Computed values

| compound | space group | system | theory | remark | result |
|---|---|---|---|---|---|
| amorphous In-Ga-Zn oxide (In:Ga:Zn = 1:3:2) | - | O atom (bonded to 2 Ga and 1 Zn at 1.85 to 1.96 Å), defect-free, quenched sample 3 | r2SCAN with semicore states | such values missed their lab check; a learned potential made the glass | ¹⁷O C_Q 3.85 MHz |
| Si dangling bond back-bonded to two O atoms and one Si atom near the SiO2/Si0.75Ge0.25(110) interface (Si0.75Ge0.25 strained to Si) | - | 1.4 Å into the amorphous SiO2 from interface 1, total charge 0, reaction: Si• + H2O → Si-OH + H | HISS + transition-state theory with a kT/h prefactor | one path at one site in one model; the released atom ends up bonded, not free; an end point may not be fully relaxed; more than one step, with one saddle converged; not checked against measurements | decadic logarithm of the ZPVE-corrected rate constant of the reverse reaction in s⁻¹ at 125 °C -1.2; decadic logarithm of the ZPVE-corrected rate constant of the reverse reaction in s⁻¹ at 400 °C 4.8 |
| m-HfO2(-111)-supported Mo_5 cluster (bare support) | - | most favorable adsorption geometry found, cluster unreacted with the surface | PBEsol | the same calculation in r2SCAN+rVV10 missed its lab check | excess energy per atom relative to the bulk metal 2.46 eV; average binding energy per atom of the supported cluster, free-atom reference (positive = bound) 4.66 eV; fragmentation energy, N → 3 + 2 atoms, both fragments adsorbed 3.23 eV |
| gas-phase reaction Zr(NMe2)(OMe)3 → Zr(OMe)3 + NMe2 | - | - | a collision-limit estimate on CCSD(T)//PBE0-D3(BJ) | not checked against measurements | log10 of an upper bound on the high-pressure rate constant in s⁻¹ at 200 °C -19.6; log10 of an upper bound on the high-pressure rate constant in s⁻¹ at 300 °C -12.8; log10 of an upper bound on the high-pressure rate constant in s⁻¹ at 400 °C -7.9 |
| a-InGaZnO (In:Ga:Zn = 2:2:1) with one O atom replaced by N | - | mean over sites, Fermi level at the conduction band minimum, against ½N2 and ½O2 | HISS | a learned potential made the glass; not checked against measurements, and a related check on crystals missed | formation energy in charge state +1 6.27 eV; formation energy in charge state -1 3.74 eV |
| gas-phase dissociation SH(OiPr) → SH + OiPr | - | - | ωB97M-V//ωB97X-D3(BJ) | not checked against measurements | bond cleavage energy at 0 K 2.62 eV |
| gas-phase reaction Ti2Cl8 → 2 TiCl4 | - | - | rev-vdW-DF2//PBE0-D3(BJ) | not checked against measurements | ΔH_diss(298 K) 5.2 kJ mol⁻¹ |
| (101) surface of α-cristobalite SiO2 with a single-silanol density of 4.9 nm⁻² | - | B atom (in C6H19BHfN3O2; bonded to 2 O, and to O of the surface) of the adsorbed product of the step B-O-H* + Hf(NMe2)4 → B-O-Hf(NMe2)3* + HNMe2 (earlier: BCl3 binds at O-H and loses Cl as HCl, then H2O replaces the grafted group's Cl with OH, releasing HCl (twice)), adsorbed at an areal density of 0.61/nm² | PBEsol ΔSCF on r2SCAN+rVV10 geometries | not checked against measurements; the product may have lower forms; less sure, as electrons probably drifted into a level that the hole pulls down | B 1s chemical shift referenced to the boron atom bonded to 3 Cl in the free BCl3 molecule -1.76 eV |
| clean Si(001)-2×1 at an in-plane strain of −3.0% | - | reaction N (adatom) + Si (top layer) → N (top layer) + Si (adatom) (an adatom's exchange into the top layer), A = 2.22 nm² per surface cell | RPBE//r2SCAN+rVV10 | not checked against measurements | energy of the products relative to the reactants -0.01 eV |
| Ti single atom + 2 V_Se (adjacent, both top layer) in free-standing 1H-WSe2 monolayer | - | - | r2SCAN+rVV10 | this method missed its lab check | Eb at the lowest-energy site, relative to the free atom (positive = bound) 5.12 eV; most favourable site energy per Ti atom relative to bulk Ti -0.25 eV; ΔE at the most stable site, relative to an adatom on the defect-free sheet -3.58 eV |
| bixbyite In2O3 | - | Ga(In) defect, charge +1, spin 1/2, on the In site with 6 O at a mean 2.18 Å, about C1 symmetry, nucleus: O with 4 In at 2.12 to 2.32 Å, 2.69 Å from the atom with the most spin | r2SCAN on HSE06 geometries | in a test radical the isotropic part was over 25% off the all-electron value | isotropic ¹⁷O hyperfine constant A_iso -22.8 MHz; anisotropic part b of the ¹⁷O hyperfine interaction (A∥ = a_iso + 2b) -27.0 MHz |
| metal/barrier/metal stack of bcc Mo(110), 15 atomic planes of Ta-terminated NaCl-structure TaN(111), and bcc Mo(110) | - | bottom/middle/top, surface cell ratio 6:5:6, ε_max = 0.9%, in-plane rotation of close-packed rows between adjacent crystals 19° (lower interface), 19° (upper interface) | r2SCAN | this method missed its lab check; an idealized interface; a layer is distorted or partly rebuilt | thermodynamic work of adhesion, upper molybdenum on TaN 5.23 J m-2 |
| Br2 on O-precovered Ru(0001) (quarter monolayer, hcp hollows, 2×2 periodicity) | - | coverage 0.99 per nm², reacted: split into 2 × Br (on Ru), 1 Br-Br bond opened | r2SCAN+rVV10 | - | Bader charge of the adsorbate, summed over its original atoms -0.62 e; adsorption-induced work function change -0.25 eV |
| aniline adsorbed on Si0.5Ge0.5(100), with OH on each dimer's Si and H on its Ge, on alternate sides of the row | - | undissociated, 0.82 molecules/nm² | r2SCAN+rVV10 | one random arrangement of the alloy | shortest hydrogen bond donated by surface O-H groups, H···N distance 1.97 Å; largest C-N bond length change upon adsorption 0.022 Å |
| amorphous indium zinc oxide with an atomic In:Zn ratio of 1:5 | - | O atom (bonded to 4 Zn at 1.89 to 2.28 Å), sample 2, generated by quenching, no defect introduced | r2SCAN with semicore states | such values missed their lab check; a learned potential made the glass | ¹⁷O C_Q -2.71 MHz |
| HfSiO4 | I41/amd, No. 141 | N(O) defect, charge +2, spin 1/2, about C1 symmetry, nucleus: O with 1 Si at 1.60 Å and 2 Hf at 2.14 to 2.31 Å, 2.8 Å from the atom with the most spin | r2SCAN on HSE06 geometries | a lower, rearranged state exists; in a test radical the isotropic part was over 25% off the all-electron value | isotropic ¹⁷O hyperfine constant A_iso -4.90 MHz; anisotropic part b of the ¹⁷O hyperfine interaction (A∥ = a_iso + 2b) -5.57 MHz |
| the Σ11 (77-1)/(-5-57)[1-10] asymmetric tilt grain boundary in fcc Cu | - | - | RPBE | the same calculation in r2SCAN missed its lab check; a lower structure may exist; may depend on the cell's size | GBE (grain boundary energy) 0.601 J m-2 |
| indium-doped wurtzite AlN (25% of cation sites) with dopants only in alternate basal planes | - | Al36In12N48 supercell, zero stress, monodomain | r2SCAN+rVV10 | not checked against measurements | 33 component of the piezoelectric stress tensor e 1.19 C m⁻²; 31 component of the piezoelectric stress tensor e -0.55 C m⁻²; 15 component of the piezoelectric stress tensor e -0.39 C m⁻²; e31,f -0.90 C m⁻² |
| Ta(HN(CH3)2)N adsorbed on N-terminated ε-TaN(10-11) | - | - | RPBE//rev-vdW-DF2 | the same calculation in rev-vdW-DF2 missed its lab check | formation energy relative to Ta(s), CH4(g), NH3(g) and H2(g) 1.16 eV |
| wurtzite InN | - | O(i) defect | DD-RSH-CAM | an unsure finite-size correction; a charge may not be stable; a lower state may be missing; this method missed its lab check | double donor level (+/2+) above Ev 0.29 eV; double donor level (+/2+) below Ec 0.39 eV |
| PCl3 on the bare iridium (111) surface | - | undissociated, 0.98 molecules/nm² | r2SCAN+rVV10 | this method missed its lab check; at best metastable, as a reacted form is lower in r2SCAN+rVV10 | Ead (negative values indicate attraction to the surface) -2.31 eV |
| the gas-phase dissociative ionization e⁻ + Ru(allyl)I(CO) → Ru(allyl)I⁺ + CO + 2 e⁻ | - | - | B2GP-PLYP-D3(BJ)//ωB97X-D3(BJ) | not checked against measurements; a ground state's spin is unsure | thermodynamic threshold (T = 0 K) 10.07 eV |
| Al(CH3)3Cl(ads) → Al(CH3)3(ads) + Cl(ads) on Al-terminated Al3Ti(110) | - | - | RPBE//rev-vdW-DF2 | only an estimate, as no saddle converged | ETS − EIS, with the adsorbed reactant as initial state 0.17 eV |
| α-PbO2-type polymorph of TiO2 with 2 substitutional Al (Ti site) and 1 O vacancy per 8 TiO2 units | - | lowest-energy configuration found, zero stress | HSE06 on r2SCAN+rVV10 geometries | the same calculation in r2SCAN+rVV10 missed its lab check; a lower form of the rutile cell exists; a lower form of the α-PbO2-type cell exists; these methods wrongly put other TiO2 phases below rutile; the α-PbO2-type cell's phonons weren't tested | total energy with respect to the rutile phase 28.0 meV per formula unit |
| Rh monomer on Rh(100) | - | - | transition-state theory on r2SCAN+rVV10 | this method missed its lab check on barriers; the program warned about an electronic state; the prefactor is assumed, and may be tenfold off | exchange rate per path with a surface atom at 25 °C 1.3e-07 s⁻¹; exchange rate per path with a surface atom at 100 °C 0.00098 s⁻¹; exchange rate per path with a surface atom at 250 °C 26 s⁻¹; exchange rate per path with a surface atom at 400 °C 7400 s⁻¹ |
| amorphous Al2O3 surface with an OH density of 7.2 nm⁻² | - | bis(cyclopentadienyl)dihydridomolybdenum adsorbed on a full inhibitor layer of (dimethylamino)trimethylsilane (bound by SiMe3(NMe2) + H* → SiC3H9* + C2H7N; 2.7 per nm²), less one molecule per cell,, lateral cell area 1.11 nm², under 10 Pa of gas | transition-state theory on optB88-vdW//r2SCAN+rVV10 | not checked against measurements; one patch of a glass that a learned potential made; the slab has a lower form; with estimated vibrations | log10(equilibrium coverage) of the molecularly adsorbed species at 250 °C, as a fraction of sites and with reactions neglected -3.5 |
| gaseous InMe2Ph⁺ | - | doublet, cation of: dimethyl(phenyl)indium | ωB97X-D3(BJ) | - | center-to-ligand d_min(In–C) 2.094 Å; longest center-to-ligand In–C distance 2.532 Å; smallest carbon–indium–carbon angle 93 °; largest carbon–indium–carbon bond angle 160 ° |
| isolated neutral Si–Ti atom pair | - | lowest potential curve found, separated-atom asymptote set to zero | scalar-relativistic ωB97M-V | not checked against measurements | interaction energy at a separation of 0.15 Å 10704.9 eV; interaction energy at a separation of 0.2 Å 6125.4 eV; interaction energy at a separation of 0.25 Å 3881.6 eV; interaction energy at a separation of 0.3 Å 2663.6 eV; interaction energy at a separation of 0.35 Å 1828.6 eV; interaction energy at a separation of 0.4 Å 1280.5 eV |
| one Cr atom on free-standing pristine monolayer 1H-TaS2 | - | - | rev-vdW-DF2 | not checked against measurements; assumes that the spin changes freely | through-sheet diffusion barrier from where the atom lands 2.99 eV |
| NiSi | Pnma | Pd migration by the vacancy mechanism, on Si's site, paired with a vacancy of Si, axes b < a < c, rich limits set by the pure elements or spontaneous vacancies, ignoring other compounds | RPBE on r2SCAN geometries | the same calculation in r2SCAN missed its lab check; may not be converged with the cell's size; an upper bound; diffusion in real samples may be far faster | activation energy for diffusion including vacancy formation in the nickel-rich limit 1.79 eV; activation energy for diffusion including vacancy formation in the silicon-rich limit 2.72 eV |
| bare Mo(110) | - | Sn atom (bonded to 4 N, and to 2 Mo of the surface) of intact adsorbed Sn(NMe2)4, coverage 0.89 per nm² | RPBE ΔSCF on r2SCAN+rVV10 geometries | not checked against measurements; at best metastable, as a reacted form is lower | core-level Sn 3d5/2 binding-energy shift (relative to Sn bonded to 4 N in gaseous Sn(NMe2)4, after adding the adsorbate-free surface's work function) -1.45 eV |
| W (110), bare | - | reaction Hf(NMe2)4 → C8H23HfN4* + H* (by C-H scission; Hf(NMe2)4 = tetrakis(dimethylamido)hafnium) at a full inhibitor layer of hexamethyldisilazane (bound by SiMe3(NHSiMe3) → Si2C6H18N* + ½ H2; 2.0 per nm²), less one molecule per cell,, lateral cell area 1.48 nm², under 10 Pa of gas | transition-state theory on rev-vdW-DF2//r2SCAN+rVV10 | not checked against measurements; other bonds change too; with estimated vibrations | log10 kr (reverse reaction, kr in s⁻¹) at 250 °C 1.7; base-10 logarithm of the reactive sticking coefficient, 250 °C -2.2 |